First-principles data

## V3Ir5 in Cmmm
r2SCAN results
nearest neighbours (V–Ir): 2.62 Å

## La6GeAs3P2 in C2/m
r2SCAN+rVV10 results
nearest neighbours (La–P): 3.02 Å
nearest neighbours (La–As): 3.04 Å
nearest neighbours (La–Ge): 3.10 Å

## C$_{9}$H$_{10}$AsNO$_{4}$ in P$\bar{1}$, triclinic
r2SCAN+rVV10 results
nearest neighbours (As–O): 1.66 Å

## Rb$_{2}$NbBr$_{4}$Cl$_{2}$ in I4/mmm, tetragonal
r2SCAN+rVV10 results
nearest neighbours (Nb–Cl): 2.37 Å
nearest neighbours (Nb–Br): 2.61 Å
nearest neighbours (Rb–Br): 3.60 Å

## Ti$_{2}$MoPd in Fm$\bar{3}$m, cubic
r2SCAN results
nearest neighbours (Ti–Mo): 2.71 Å
nearest neighbours (Ti–Pd): 2.71 Å

## Ta$_{3}$WTe$_{2}$S$_{6}$ in Imm2, orthorhombic
r2SCAN+rVV10 results
nearest neighbours (Ta–S): 2.41 Å
nearest neighbours (W–S): 2.43 Å
nearest neighbours (Ta–Te): 2.78 Å

## ZrVMn4 in R3m
r2SCAN results
nearest neighbours (Mn–Mn): 2.48 Å
nearest neighbours (Zr–Mn): 2.86 Å
nearest neighbours (V–Mn): 2.88 Å

## AcPdTeO$_{6}$ in P$\bar{3}$1c, trigonal
r2SCAN results
nearest neighbours (Te–O): 1.93 Å
nearest neighbours (Pd–O): 2.10 Å
nearest neighbours (Ac–O): 2.53 Å

## LaYCo in Cm, monoclinic
r2SCAN results
nearest neighbours (La–Co): 2.65 Å
nearest neighbours (Y–Co): 2.84 Å

## NiRh$_{2}$Zn in I$\bar{4}$m2, tetragonal
r2SCAN results
nearest neighbours (Ni–Rh): 2.61 Å
nearest neighbours (Rh–Zn): 2.61 Å

## TiNbGaAl in Pmmm, orthorhombic
r2SCAN results
nearest neighbours (Ga–Al): 2.80 Å
nearest neighbours (Ti–Nb): 2.80 Å

## K3Ti2TaO8 in P-3m1
r2SCAN results
nearest neighbours (Ti–O): 1.69 Å
nearest neighbours (Ta–O): 1.99 Å
nearest neighbours (K–O): 2.52 Å

## KSbTe$_{2}$S$_{6}$ in R3, rhombohedral
r2SCAN+rVV10 results
nearest neighbours (Te–S): 2.36 Å
nearest neighbours (Sb–S): 2.58 Å
nearest neighbours (K–S): 3.21 Å

## Rb2LiSrBr5 in Cmc21
r2SCAN+rVV10 results
nearest neighbours (Li–Br): 2.43 Å
nearest neighbours (Sr–Br): 2.97 Å
nearest neighbours (Rb–Br): 3.34 Å

## Li$_{2}$In$_{2}$Se$_{3}$S in C2, monoclinic
r2SCAN+rVV10 results
nearest neighbours (Li–S): 2.41 Å
nearest neighbours (In–S): 2.49 Å
nearest neighbours (Li–Se): 2.53 Å

## Na$_{5}$LuMo$_{4}$O$_{16}$ in I4$_{1}$/a, tetragonal
r2SCAN results
nearest neighbours (Mo–O): 1.74 Å
nearest neighbours (Na–O): 2.30 Å
nearest neighbours (Lu–O): 2.32 Å

## MgRu2Zn in P4mm
r2SCAN results
nearest neighbours (Ru–Ru): 2.58 Å
nearest neighbours (Ru–Zn): 2.61 Å
nearest neighbours (Mg–Ru): 2.72 Å

## YMnAl$_{5}$ in P4/mmm, tetragonal
r2SCAN results
nearest neighbours (Mn–Al): 2.53 Å
nearest neighbours (Al–Al): 2.66 Å
nearest neighbours (Y–Al): 3.01 Å

## AgF in P2$_{1}$/m, monoclinic
r2SCAN results
nearest neighbours (Ag–F): 2.43 Å

## GaAl$_{2}$Ge in R3m, rhombohedral
r2SCAN results
nearest neighbours (Ga–Ge): 2.64 Å
nearest neighbours (Al–Ge): 2.65 Å
nearest neighbours (Ga–Al): 2.67 Å

## ThPN$_{3}$ in Cmcm, orthorhombic
r2SCAN results
nearest neighbours (P–N): 1.60 Å
nearest neighbours (Th–N): 2.39 Å

## Cs$_{2}$GeCl$_{6}$ in Fm$\bar{3}$m, cubic
r2SCAN+rVV10 results
nearest neighbours (Ge–Cl): 2.32 Å
nearest neighbours (Cs–Cl): 3.59 Å

## RbYGeS4 in P21/m
r2SCAN+rVV10 results
nearest neighbours (Ge–S): 2.18 Å
nearest neighbours (Y–S): 2.74 Å
nearest neighbours (Rb–S): 3.22 Å

## CrF3 in Fd-3m
r2SCAN+U results
nearest neighbours (Cr–F): 1.91 Å